According to DFT (r2SCAN), KMn(SeO4)2 [P-1] has a mean spins with what they induce (Mn) of 4 μB.

At the DFT (r2SCAN) level, the Y-Rh-In compound Y5RhIn4 [P4/mmm] shows a mean Bader basin volume (Y) of 17.7 Å³, a mean Bader basin volume (Rh) of 27.8 Å³ and a mean Bader basin volume (In) of 33.8 Å³.

According to DFT (r2SCAN), the Cu-Zn compound CuZn3 [Cmcm] has a reflectance (450 nm) of 69 %, a reflectance (550 nm) of 60 %, a reflectance (633 nm) of 44 % and a reflectance (650 nm) of 42 %.

According to r2SCAN+rVV10, Ba4AuZn [P4/mmm] has a resistivity times mean free path along worst axis of 48.9 ×10⁻¹⁶ Ω m² and a spin polarisation of current of -6 %.

At the r2SCAN+rVV10 level, Bi2Cu2InO4S2 [I4/mmm] shows an absorption of a small sphere in water (400 to 700 nm) of 4.1 μm²/μm³ and an absorption of a small sphere in water (700 to 1350 nm) of 2.1 μm²/μm³.

According to DFT (r2SCAN), ZrBe13 [Fm-3c] has a states at the Fermi level per eV per atom of its element (Zr 4d) of 0.87.

At the r2SCAN+U shifted to the HSE06 gap level, LiMn(CO3)(SO4) [P21] shows a refractive index at long wavelengths of 1.66, an electronic permittivity of 2.75, a refractive index at 589 nm of 1.70, a birefringence at long wavelengths of 0.288, a birefringence at 589 nm of 0.346 and a Abbe number of 20.

According to r2SCAN+rVV10 shifted to the HSE06 gap, the copper gold fluoride CuAuF5 [C2/c] has a refractive index at long wavelengths of 1.75, an electronic permittivity of 3.06, a refractive index at 589 nm of 1.79, a birefringence at long wavelengths of 0.243, a birefringence at 589 nm of 0.267 and a Abbe number of 25.

According to DFT (r2SCAN), the Ni-Cu-Zn compound NiCuZn2 [P4/mmm] has a plasma frequency of 7.39 eV, a rms Fermi velocity of 7.67 ×10⁵ m/s, a resistivity times mean free path of 7.18 ×10⁻¹⁶ Ω m², a lowest plasma frequency of 7.14 eV, a highest plasma frequency of 7.86 eV and a resistivity times mean free path along best axis of 7.08 ×10⁻¹⁶ Ω m².

According to r2SCAN+rVV10, La8AsSe4S3 [R-3m] has a mean Bader basin volume (La) of 23.1 Å³, a mean Bader basin volume (As) of 33.2 Å³, a mean Bader basin volume (Se) of 33.0 Å³ and a mean Bader basin volume (S) of 28.4 Å³.

According to DFT (r2SCAN), Ba4InSbO8 [Cmmm] has a bulk modulus of 105 GPa.

At the DFT (r2SCAN) level, Sr2Ir3Zn2 [C2/m] shows a field gradient Vzz (Sr) of 7.68 ×10²¹ V/m², a field gradient's asymmetry (Sr) of 0.47, a quadrupole coupling size (Sr) of 56.6 MHz, a highest NQR line (Sr) of 9.26 MHz, a field gradient Vzz (Zn) of 5.59 ×10²¹ V/m² and a field gradient's asymmetry (Zn) of 0.98.

According to DFT (r2SCAN), the Fe-Pt-Au compound Fe2Pt8Au [C2/m] has a sizes of spin moments (with spin-orbit coupling, Fe) of 3.46 μB, a sizes of spin moments (with spin-orbit coupling, Pt) of 0.28 μB and a net spin moment (with spin-orbit coupling) of 8.98 μB per formula unit.

According to r2SCAN+rVV10, the rubidium gadolinium iodide Rb3GdI6 [C2] has a nearest neighbours (Gd–I) of 3.07 Å and a nearest neighbours (Rb–I) of 3.58 Å.

At the DFT (r2SCAN) level, the platinum gold boride Pt6AuB3 [P1] shows a mean Bader charge (Pt) of -0.27 e, a mean Bader charge (Au) of 0.06 e and a mean Bader charge (B) of 0.52 e.

According to r2SCAN+SOC, CsSbF6 [R-3] has a valence spin splitting of 0.00 meV, a valence spin splitting coefficient α of 0.00 eV Å, a conduction spin splitting of 0.00 meV and a conduction spin splitting coefficient α of 0.00 eV Å.

At the DFT (r2SCAN) level, the erbium molybdenum carbide ErMoC2 [Pnma] shows an interband ε2 (0.5 eV) of 52, an interband ε2 (0.75 eV) of 33, an interband ε2 (1 eV) of 19, an interband ε2 (1.25 eV) of 14, an interband ε2 (1.5 eV) of 18 and an interband ε2 (2 eV) of 20.

At the r2SCAN+U level, Ca3Cu3(PO4)4 [P21/c] shows an electrons per atom (filled shells, Cu 3d) of 9.2, a band centre from the valence band top (filled shells, Cu 3d) of -3.32 eV, an electrons per atom (filled shells, P 3p) of 1.0, a band centre from the valence band top (filled shells, P 3p) of -5.11 eV, an electrons per atom (filled shells, O 2p) of 5.1 and a band centre from the valence band top (filled shells, O 2p) of -2.96 eV.

At the DFT (r2SCAN) level, Au(BF4)F [P4/n] shows a density of 5.50 g/cm³.

At the DFT (r2SCAN) level, Mg2(BO3)F [Pnma] shows an elastic constant (C11) of 288 GPa, an elastic constant (C12) of 66.7 GPa, an elastic constant (C13) of 79.0 GPa, an elastic constant (C22) of 212 GPa, an elastic constant (C23) of 64.6 GPa and an elastic constant (C33) of 278 GPa.

At the DFT (r2SCAN) level, Cu2HgSiS4 [I-42m] shows an electrons per atom (filled shells, Cu 3d) of 9.8, a band centre from the valence band top (filled shells, Cu 3d) of -1.65 eV, an electrons per atom (filled shells, Hg 5d) of 10, a band centre from the valence band top (filled shells, Hg 5d) of -7.27 eV, an electrons per atom (filled shells, Si 3p) of 2.2 and an electrons per atom (filled shells, S 3p) of 4.8.

At the DFT (r2SCAN) level, the Ti-Ni-Al compound TiNiAl2 [P4/mmm] shows a formation energy of -0.49 eV/atom.

At the DFT (r2SCAN) level, NiPtSn2 [P-3m1] shows a permittivity at 633 nm (ε1) of -4.6 and a permittivity at 633 nm (ε2) of 12.

At the hybrid DFT (HSE06) level, Cs3CeNp3S8 [R-3m] shows a calculated gap of one spin of 3.44 eV.

According to DFT (r2SCAN), the lanthanum actinium indium nitride LaAcInN3 [P21/m] has a volume of 17.3 Å³/atom.

At the DFT (r2SCAN) level, BaCO3 [R3m] shows a hole mass (in the ab plane) of 2.0 m_e and a hole mass (along c) of 9.0 m_e.

According to r2SCAN+rVV10, the bismuth nickel telluride BiNi2Te3 [P-3m1] has a plasma frequency of 4.13 eV, a rms Fermi velocity of 5.16 ×10⁵ m/s, a resistivity times mean free path of 16.0 ×10⁻¹⁶ Ω m², a lowest plasma frequency of 3.30 eV, a highest plasma frequency of 4.49 eV and a resistivity times mean free path along best axis of 13.8 ×10⁻¹⁶ Ω m².

According to DFT (r2SCAN), the Fe-Rh-Zn compound FeRh6Zn [P4/mmm] has a nearest neighbours (Fe–Rh) of 2.66 Å, a nearest neighbours (Rh–Rh) of 2.66 Å and a nearest neighbours (Rh–Zn) of 2.68 Å.

At the DFT (r2SCAN) level, Ti3NbRh4 [Pmma] shows a resistivity times mean free path along worst axis of 13.5 ×10⁻¹⁶ Ω m².

According to DFT (r2SCAN), the Sc-Zn-Al compound Sc2Zn2Al [P4/mbm] has a bulk modulus of 84 GPa.

According to DFT (r2SCAN), Ti3CPN [P-3m1] has a permittivity at 633 nm (ε1) of -5.0 and a permittivity at 633 nm (ε2) of 18.

At the r2SCAN+U level, the sodium indium vanadium fluoride Na2InVF6 [P1] shows a net magnetic moment of 0.20 μB/atom.